DFT results

At the r2SCAN level, GaIr2O6 [P42/mnm] shows a density ρ of 9.77 g/cc, a formation energy with respect to competing phases of -17 meV/atom, a cohesion energy of 5.03 eV atom⁻¹ and a DOS(E<sub>F</sub>) of 0.36 per eV per atom.

At the r2SCAN level, Ba<sub>2</sub>SrWO<sub>6</sub> [Fm-3m] shows a density ρ of 6.68 g/cc and a cohesion energy of 6.06 eV atom⁻¹.

In the lab, In2Te (phase not stated) shows a density of 6.47 g/cm³. According to r2SCAN+rVV10, In2Te [P-3m1] has a density ρ of 6.56 g/cc, a formation energy with respect to competing phases of 24 meV/atom, a cohesion energy of 2.87 eV atom⁻¹ and a DOS(E<sub>F</sub>) of 0.32 per eV per atom.

At the r2SCAN+rVV10 level, Sr2DyRuO6 [P21/c] shows a density ρ of 6.55 g/cc and a formation energy with respect to competing phases of -34 meV/atom.

According to r2SCAN, DyFeAl<sub>4</sub> [Pmma] has a density ρ of 5.30 g/cc, a formation energy with respect to competing phases of 42 meV/atom and a DOS(E<sub>F</sub>) of 0.37 per eV per atom.

According to r2SCAN, Gd<sub>3</sub>SbO<sub>7</sub> [Cmcm] has a density ρ of 7.77 g/cc, a formation energy with respect to competing phases of -62 meV/atom and a cohesion energy of 6.29 eV atom⁻¹.

According to r2SCAN, Hf2CoAl8 [P4/mmm] has a density ρ of 5.92 g/cc, a formation energy with respect to competing phases of 6 meV/atom, a cohesion energy of 4.63 eV atom⁻¹ and a DOS(E<sub>F</sub>) of 0.29 per eV per atom.

At the r2SCAN level, rocksaline MgMoN<sub>2</sub> shows a density ρ of 6.38 g/cc, a formation energy with respect to competing phases of -217 meV/atom and a cohesion energy of 5.30 eV atom⁻¹.

At the r2SCAN+rVV10 level, MgHgSe2 [I-42d] shows a density ρ of 5.79 g/cc, a formation energy with respect to competing phases of 36 meV/atom and a cohesion energy of 2.82 eV atom⁻¹.

According to r2SCAN, Ti4Ge3Si [P21/m] has a density ρ of 5.81 g/cc, a formation energy with respect to competing phases of 32 meV/atom, a cohesion energy of 5.04 eV atom⁻¹ and a DOS(E<sub>F</sub>) of 0.22 per eV per atom.

At the r2SCAN level, Ni<sub>5</sub>CoS<sub>8</sub> [F-43m] shows a density ρ of 4.77 g/cc, a formation energy with respect to competing phases of 18 meV/atom, a cohesion energy of 4.17 eV atom⁻¹ and a DOS(E<sub>F</sub>) of 0.34 per eV per atom.

According to r2SCAN, LiCuTe [P4/nmm] has a density ρ of 5.34 g/cc, a formation energy with respect to competing phases of 108 meV/atom and a cohesion energy of 3.11 eV atom⁻¹.